{"formula": "diamond cubic Si", "sg": "Fd-3m", "case": "interstitial F next to interstitial O, net spin 0 μB at charge +1 and 1 μB at charge 0", "xc": "DD-r2SCAN", "remark": "one charge is never the lowest (negative U); from an extrapolated curve; such values missed their lab check", "ΔE_rel at q = 0, initial geometry q = +1 [eV]": 0.29, "mean number of phonons emitted (Huang–Rhys factor) on relaxing in charge state 0 from the charge +1 geometry": 14}
{"formula": "orthorhombic HfO₂", "sg": "No. 29", "case": "substitutional Sr on the Hf site (Sr_Hf), total spin moment of 2 μB in the +2 charge state and 1 μB in the +1 charge state, with a metastable structure in the +1 charge state", "xc": "DD-r2SCAN", "remark": "the same atoms are lower as another defect; from an extrapolated curve; such values missed their lab check", "ΔE_rel at q = +2, initial geometry q = +1 [eV]": 1.27, "mean number of phonons emitted (Huang–Rhys factor) on relaxing in charge state +2 from the charge +1 geometry": 38}